Relaxed structures from a DFT study of gaseous AsMe2(OSiMe3); name: dimethyl(trimethylsiloxy)arsine

They can include metastable forms and fragments. An ion may have rearranged or come apart. Learned potentials proposed many of the starting structures.

The neutral form of AsMe2(OSiMe3) (1 As, 5 C, 15 H, 1 O and 1 Si atoms, singlet), relaxed in ωB97X-D3(BJ):
23
pbc="F F F"
As 1.289 1.261 -0.216
C 3.065 0.475 -0.089
H 3.177 -0.318 -0.842
H 3.824 1.255 -0.254
H 3.206 0.05 0.915
C 1.327 1.62 -2.13
H 2.047 2.427 -2.34
H 0.329 1.941 -2.462
H 1.62 0.71 -2.674
C -1.559 -2.298 0.017
Si -1.013 -0.581 0.494
C -2.296 0.683 -0.011
C -0.72 -0.468 2.337
O 0.402 -0.295 -0.319
H -1.721 -2.37 -1.07
H -2.5 -2.569 0.521
H -0.796 -3.043 0.296
H -1.966 1.704 0.243
H -3.254 0.503 0.504
H -2.483 0.646 -1.097
H -1.647 -0.673 2.898
H -0.371 0.538 2.619
H 0.041 -1.196 2.661

The cation of AsMe2(OSiMe3) (1 As, 5 C, 15 H, 1 O and 1 Si atoms, charge +1, doublet), relaxed in ωB97X-D3(BJ):
23
pbc="F F F"
As 1.69 0.719 -0.227
C 2.875 0.611 -1.724
H 2.284 0.839 -2.624
H 3.685 1.342 -1.595
H 3.28 -0.408 -1.782
C 0.859 2.446 -0.112
H 1.646 3.208 -0.03
H 0.2 2.483 0.765
H 0.277 2.586 -1.037
C -1.141 -2.694 0.055
Si -0.903 -0.898 0.402
C -2.265 0.176 -0.249
C -0.48 -0.528 2.173
O 0.515 -0.465 -0.51
H -1.282 -2.877 -1.021
H -2.038 -3.063 0.579
H -0.281 -3.289 0.399
H -2.088 1.246 -0.062
H -3.213 -0.089 0.247
H -2.408 0.029 -1.331
H -1.322 -0.815 2.824
H -0.291 0.543 2.354
H 0.4 -1.102 2.507

The anion of AsMe2(OSiMe3) (1 As, 5 C, 15 H, 1 O and 1 Si atoms, charge -1, doublet), relaxed in ωB97X-D3(BJ):
23
pbc="F F F"
As -2.073 -0.72 -0.767
C -2.676 0.909 0.148
H -3.665 1.231 -0.219
H -2.74 0.725 1.232
H -1.922 1.688 -0.039
C -2.113 0.026 -2.581
H -1.842 -0.754 -3.31
H -1.363 0.83 -2.618
H -3.114 0.415 -2.831
C 2.753 0.921 0.579
Si 1.142 -0.067 0.337
C 1.712 -1.842 -0.037
C 0.372 -0.162 2.077
O 0.192 0.563 -0.762
H 2.526 1.957 0.887
H 3.408 0.469 1.346
H 3.317 0.972 -0.369
H 0.836 -2.506 -0.121
H 2.252 -1.876 -1
H 2.38 -2.241 0.748
H 1.087 -0.549 2.825
H 0.038 0.838 2.405
H -0.51 -0.825 2.07

The neutral form of AsMe(OSiMe3) (1 As, 4 C, 12 H, 1 O and 1 Si atoms, doublet), relaxed in ωB97X-D3(BJ):
19
pbc="F F F"
As -0.007 2.083 1.043
C 1.751 2.801 1.464
H 2.284 2.113 2.137
H 1.64 3.78 1.955
H 2.336 2.92 0.539
C -1.417 -1.333 1.009
Si -0.319 -0.634 -0.33
C 0.864 -1.924 -0.965
C -1.368 0.051 -1.716
O 0.616 0.586 0.307
H -2.097 -0.562 1.408
H -0.817 -1.721 1.848
H -2.035 -2.159 0.621
H 0.319 -2.774 -1.406
H 1.497 -2.311 -0.15
H 1.526 -1.504 -1.739
H -0.74 0.492 -2.506
H -1.984 -0.741 -2.172
H -2.049 0.836 -1.347

The cation of AsMe(OSiMe3) (1 As, 4 C, 12 H, 1 O and 1 Si atoms, charge +1, singlet), relaxed in ωB97X-D3(BJ):
19
pbc="F F F"
As 0.753 2.112 0.434
C 2.515 2.282 1.138
H 2.5 1.872 2.165
H 2.827 3.336 1.163
H 3.209 1.67 0.541
C -0.961 -1.676 1.179
Si -0.598 -0.608 -0.281
C 0.157 -1.483 -1.719
C -1.984 0.536 -0.739
O 0.706 0.445 0.292
H -1.325 -1.091 2.037
H -0.071 -2.244 1.491
H -1.747 -2.403 0.915
H -0.571 -2.199 -2.136
H 1.051 -2.051 -1.418
H 0.437 -0.786 -2.524
H -1.71 1.232 -1.549
H -2.832 -0.064 -1.108
H -2.355 1.119 0.119

The anion of AsMe(OSiMe3) (1 As, 4 C, 12 H, 1 O and 1 Si atoms, charge -1, singlet), relaxed in ωB97X-D3(BJ):
19
pbc="F F F"
As 0.115 2.569 -0.033
C 0.789 2.477 1.834
H 0.378 1.627 2.404
H 0.479 3.411 2.337
H 1.89 2.422 1.863
C -0.723 -0.835 1.103
Si 0.016 -0.397 -0.573
C 1.116 -1.846 -1.087
C -1.393 -0.313 -1.82
O 0.942 0.93 -0.555
H -1.356 -0.004 1.451
H 0.071 -1.002 1.849
H -1.338 -1.751 1.039
H 0.549 -2.792 -1.125
H 1.948 -1.971 -0.373
H 1.553 -1.665 -2.083
H -0.999 -0.12 -2.832
H -1.968 -1.255 -1.844
H -2.07 0.514 -1.555
